Simulation summary

In3AsS3 (010) surface (space group Cm), 4.0 Å film
functional: r²SCAN+rVV10
electron affinity (EA): 4.18 eV